Simulation summary

HSE06 predicts that near-interfacial In_i defect in an a-HfO2/a-InGaZn4O7 stack (6.0 Å into the amorphous HfO2 from interface 1, bonded to 6 O at charge +3, bonded to 1 Hf + 3 O at charge +1) (remark: one site in one model; this method missed its lab check) has an isotropic HFCC (115In) of the atom with the largest spin population, charge state +2 of 8390.8 MHz.

HSE06 predicts that near-interfacial C_i defect in an a-SiO2/a-InGaZnO4 stack (1.4 Å inward from interface 2 in amorphous InGaZnO4, bonded to 1 Ga + 2 O at q = +2 and to 2 O + 1 Zn at q = 0) (remark: one site in one model; this method missed its lab check) has an isotropic HFCC (115In) of the atom with the largest spin population, charge state +1 of 3132.2 MHz.